## reaction Hf(MeCp)(NH3)* → Hf(MeCp)* + NH3* on Hf/N-terminated HfN(100)
rev-vdW-DF2 results
r(Hf···N) of the scissile bond in the transition structure: 3.58 angstrom
TS imaginary mode frequency with a frozen slab (absolute value): 106 cm⁻¹
q_Bader(ads) at the TS: 0.13 e
zero-point energy correction to the forward activation energy: -0.04 eV